Calculated properties

Within r²SCAN, Co1 Fe1 Hf2 (space group P4/mmm, #123) is found to have a ⟨q_Bader⟩(Hf) of 1.32 e, a ⟨q_Bader⟩(Fe) of -1.30 e and a ⟨q_Bader⟩(Co) of -1.35 e. C18H16Cl2N4O2S2 (space group P-1, #2) was studied in HSE, where its calculated energy band gap equals 3.39 eV. Co1 Cs1 Pu1 Se3 (space group Cmcm, #63) was studied in r2SCAN+rVV10, where its absolute local spin moment on Co including SOC equals 2.25 μ_B and its absolute local spin moment on Pu including SOC equals 4.37 μ_B. Within r²SCAN, Ca3Y4S8 (space group C2/m) is found to have an unscreened intraband plasma energy of 3.51 eV, a smallest eigenvalue of the unscreened plasma frequency tensor of 3.23 eV, a lowest plasmon energy of 1.66 eV, a width Δ(ħω) of the transparency band above the plasmon of 2.09 eV, a solar absorptance of an opaque sample of 65 % and a fraction of daylight transmitted by a 10-nm-thick film of 93 %. As2 Cu3 Fr1 K2 (space group R-3m, #166) was studied in r2SCAN+rVV10, where its absolute value of eQV_zz/h at the arsenic nucleus equals 7.46 MHz and its position of the highest-frequency peak in the arsenic NQR spectrum equals 3.73 MHz. Within r²SCAN, La1 O8 P2 Rb3 (space group P-3m1, #164) is found to have a P 3p electron count per atom (filled states) of 1.1, a VBM-referenced center of mass of the occupied P 3p partial DOS of -4.49 eV, an O 2p electron count per atom (filled states) of 5.0 and a VBM-referenced center of mass of the occupied O 2p partial DOS of -2.24 eV. Within r²SCAN, Ag1 Ca1 In6 (space group P4/mmm, #123) is found to have an unscreened intraband plasma energy of 5.11 eV, a smallest eigenvalue of the unscreened plasma frequency tensor of 4.70 eV, a lowest plasmon energy of 10.95 eV, a plasmonic figure of merit −ε′/ε″ at 633 nm of 0.42, a solar absorptance of an opaque sample of 29 % and a fraction of daylight transmitted by a 10-nm-thick film of 14 %. Al3 Au1 Sc4 (space group P4/mmm, #123) was studied in r²SCAN, where its average atomic basin volume of scandium from Bader analysis equals 12.2 Å³, its average atomic basin volume of gold from Bader analysis equals 28.5 Å³ and its average atomic basin volume of aluminum from Bader analysis equals 25.8 Å³. Within r²SCAN, Mg3 Ni20 P6 (space group Fm-3m, #225) is found to have a plasma frequency of 1.16 eV, a Fermi velocity vF (rms) of 2.05 ×10⁵ m/s and a ρλ of 79.8 ×10⁻¹⁶ Ω m². YPd2ZnGa2 (space group P-3m1) was studied in r²SCAN, where its Ga 4s electron count per atom (filled states) equals 1.3, its DOS-weighted average of E − EF over occupied Ga 4s states equals -6.71 eV, its Ga 4p electron count per atom (filled states) equals 2.4 and its DOS-weighted average of E − EF over occupied Ga 4p states equals -2.85 eV. Br4 Cl1 Cs8 H3 (space group R-3m, #166) was studied in r2SCAN+rVV10 shifted to the HSE06 gap, where its absorption threshold for vertical transitions at α = 1 μm⁻¹ equals 4.36 eV, its calculated optical absorption onset relative to Eg equals 0.15 eV, its absorption threshold for vertical transitions at α = 10 μm⁻¹ equals 4.65 eV, its direct absorption coefficient at 589 nm equals 0.00 per μm and its photovoltaic efficiency limit of a 0.5 μm film from direct optical transitions equals 0.0 %. Ge3 Ti3 V2 (space group P6_3/mcm, #193) was studied in r²SCAN, where its bulk elastic modulus equals 145 GPa. Within r2SCAN+rVV10, Cs2 Li2 Pu1 S4 (space group C2/m, #12) is found to have a ⟨q_Bader⟩(Cs) of 0.79 e, a ⟨q_Bader⟩(Li) of 0.87 e, a ⟨q_Bader⟩(Pu) of 1.97 e and a ⟨q_Bader⟩(S) of -1.32 e. Within r2SCAN+rVV10, Ag1 Ba4 Rh2 Zn1 (space group P-6m2, #187) is found to have an imaginary dielectric function ε2 (interband only) at 0.5 eV of 47, an imaginary dielectric function ε2 (interband only) at 0.75 eV of 33, an imaginary dielectric function ε2 (interband only) at 1 eV of 21, an imaginary dielectric function ε2 (interband only) at 1.25 eV of 12, an imaginary dielectric function ε2 (interband only) at 1.5 eV of 10 and an imaginary dielectric function ε2 (interband only) at 2 eV of 13. Within r²SCAN, Sc2MoPt9 (space group P4/mmm) is found to have an average atomic basin volume of scandium from Bader analysis of 9.2 Å³, an average atomic basin volume of molybdenum from Bader analysis of 12.2 Å³ and an average atomic basin volume of platinum from Bader analysis of 17.4 Å³. Na2 Pb3 S4 (space group C2/m, #12) was studied in r2SCAN+rVV10, where its effective electron mass at 19° to the a* axis equals 0.20 m_0, its electron effective mass in a direction tilted 19 degrees from the c axis equals 1.5 m_0 and its electron effective mass along the b axis equals 3.5 m_0.